DFT results

Na3LiO2 (Pn-3m) | LDA (remark: doubtful) | directionally averaged hole effective mass (harmonic mean) 1.387 m₀